crystal & case & theory & remark & total energy relative to the favored structure with 3m site symmetry [eV] & avg. NN bond length at the Ge atom [Å] & deviation of the germanium position from the ideal site [Å] \\
\hline
WS2 (2H polytype, P63/mmc) containing 7.7×10²⁰ Ge atoms per cm³ on 2.08% of its S lattice sites & bulk layered crystal, periodic array of neutral dopants, at the undoped r2SCAN+rVV10 lattice, a competing form, site symmetry 3m & r2SCAN+rVV10 & not checked against measurements & 0.01 & 2.500 & 0.14 \\